Computed values

compound & space group & case & functional & remark & result \\
\hline
[1-100]-tilt (11-24) symmetric grain boundary in hexagonal close-packed titanium & - & - & DFT-PBEsol & the same calculation in r2SCAN missed its lab check; may depend on the cell's size; the boundary is a wide layer & GB energy 0.410 J/m² \\
rutile tin(IV) oxide & - & point defect F_O, charge state +1, free-carrier scattering neglected, defect concentration 1 × 10²⁰ cm⁻³, directionally averaged & HSE06 (partly with r2SCAN force constants) + T-matrix and Boltzmann transport & the same calculation in r2SCAN missed its lab check on dopants that give free carriers; the defect's scattering is probably a little low & lattice contribution to thermal conductivity at 300 K including boundary scattering with Lb = 20 nm 11.5 W/m·K; lattice contribution to thermal conductivity at 300 K including boundary scattering with Lb = 100 nm 21.8 W/m·K; lattice contribution to thermal conductivity at 300 K including boundary scattering with Lb = 1000 nm 34.5 W/m·K \\
wurtzite-type Al0.75Sc0.25N with gallium substituted on 16.7% of the cation sites & - & (0001) film, biaxial strain ε = 0%, one Al28Sc12Ga8N48 quasirandom cell, no domain walls & DFT (LDA) & the same calculation in r2SCAN+rVV10 missed its lab check & d33,f (clamped film, out-of-plane) 8.93 pm/V \\
gas-phase ion-pair formation e⁻ + Te(NHMe)2 → Te(NHMe)⁻ + NHMe⁺ (rearranged) + e⁻ & - & - & ωB97M-V//ωB97X-D3(BJ) & not checked against measurements & thermodynamic threshold energy at 0 K 6.40 eV \\
polar orthorhombic (Pca21) Hf0.75Zr0.25O2 with Ga on 6.25% of the cation sites and compensating vacancies on 1.56% of the O sites & - & fully relaxed Hf23Zr7Ga2O63 supercell, one special quasi-random structure & DFT-HSE06 & - & one third of the trace of the static dielectric tensor at fixed strain 23.0; static dielectric constant along the long a axis at fixed strain 19.2; static dielectric constant along b at fixed strain 23.9; static dielectric constant parallel to the polarization axis c at constant strain 25.7 \\
polar orthorhombic (Pca21) ZrO2 with Ca on 3.12% of the cation sites and compensating vacancies on 1.56% of the O sites & - & (001) film at +1% biaxial strain, one quasi-random Zr31CaO63 cell, uniform polarization reversal with oxygen crossing the cation planes, through Pbcm & DFT-PBEsol & not checked against measurements & switching barrier Eb 139.0 meV per formula unit; ΔE between final and initial polarization states, E_final − E_initial, with dopants kept on their original sites -0.1 meV per formula unit; Ps = ΔP/2 along the c axis 66.2 μC/cm2 \\
copper dialuminide & I4/mcm & Ti diffusion by exchange with a vacancy, occupying the Al lattice site, associated with a missing Al atom & DFT-r2SCAN & - & Bader charge on Ti in the most stable configuration 1.20 e; magnetic moment of Ti in the lowest-energy state 0.0 Bohr magnetons; relaxation volume in the lowest-energy state -10.1 Å³; nearest titanium-aluminum separation in the lowest-energy state 2.80 Å; nearest titanium-copper separation in the lowest-energy state 3.15 Å \\
bare α-Al2O3(0001) & - & reaction CCTBA → CO* + C11H10Co2O5* (dissociative adsorption), 1.37 nm² cell & HSE06-D3(BJ)//r2SCAN+rVV10 & not checked against measurements & reaction energy with the separated reactants as the zero of energy, to the product -0.43 eV; product energy referenced to the separated reactants, at the energetically preferred site found -1.14 eV \\
gaseous NbCl4 & - & 10 Pa partial pressure, N2 buffer gas at 100 Pa & unimolecular rate theory on ωB97M-V//PBE0-D3(BJ) & this method missed its lab check on main-group rates & log10 of the upper limit to the total single-step unimolecular decomposition rate in s⁻¹ at 100 °C -38.2; log10 of the upper limit to the total single-step unimolecular decomposition rate in s⁻¹ at 200 °C -26.7; log10 of the upper limit to the total single-step unimolecular decomposition rate in s⁻¹ at 300 °C -19.4; log10 of the upper limit to the total single-step unimolecular decomposition rate in s⁻¹ at 400 °C -14.4 \\
HCl adsorbed on Si-terminated NiSi2(111) & - & - & detailed balance with unit sticking on rev-vdW-DF2 & this method missed its lab check on binding energies & log10 of the desorption rate constant in s⁻¹ at 200 °C 12.0; log10 of the desorption rate constant in s⁻¹ at 300 °C 12.2; log10 of the desorption rate constant in s⁻¹ at 400 °C 12.3 \\
clean W(100) & - & one impact of a neutral 15 eV He atom, incident along the normal, on a line that passes 1.21 Å from W at the top and 1.58 Å from W at the top, slab at 0 K & RPBE on r2SCAN geometries & not checked against measurements; one trajectory, not a mean; too near zero to tell its sign & total-energy difference, final state (relaxed slab, departed species at rest) minus initial state (undisturbed slab, free projectile) 0.00 eV \\
a-InGaZnO (In:Ga:Zn = 4:1:1) with one O atom replaced by F & - & charge +1, as a fluoride ion, with F bonded to Ga at 2.15 Å, In at 2.18 Å, In at 2.35 Å, In at 2.58 Å & DFT-r2SCAN & a learned potential made the glass & highest harmonic vibrational frequency of the defect atoms (host fixed) 356 cm⁻¹; net charge on that F (Bader partitioning) -0.82 e \\